DFT results

CuPt$_2$Sc (space group I4/mmm) | r²SCAN | density of states within about 0.2 eV of the Fermi level: 0.324 states/eV per atom | mean Fermi velocity: 6.606 10⁵ m/s
Sb (space group I4/mmm) | HSE | density of states within about 0.2 eV of the Fermi level: 0.582 states/eV per atom | mean Fermi velocity: 16.10 10⁵ m/s